| Formula | Space group | Theory | Remark | Result |
|---|---|---|---|---|
| sodium aluminum sulfide NaAlS<sub>2</sub> | R-3m | r2SCAN+rVV10 | - | minimum CB to CB+1 separation ΔE<sub>min</sub> around the CBM 1.84 eV; lightest principal electron mass 0.34 m0; effective electron mass m<sub>n</sub>* in the direction of largest mass 0.88 m0; magnitude of the exchange splitting of the conduction band edge 0.00 eV; CB to CB+1 separation ΔE at the CBM k-point 2.00 eV; minimum splitting between the top two valence bands near the VBM 0.00 eV |
| MgSnF6 | R-3 | r2SCAN+rVV10 | or more | minimum CB to CB+1 separation ΔE<sub>min</sub> around the CBM 5.00 eV; CB to CB+1 separation ΔE at the CBM k-point 5.00 eV |